First-principles data

compound & system & functional & V–Si interatomic distance [Å] & closest V-Cl distance [Å] \\
\hline
gaseous V(SiMe3)Cl3⁺ & triplet, rearranged, cation of: trichloro(trimethylsilyl)vanadium & ωB97X-D3(BJ) & 3.086 & 2.129 \\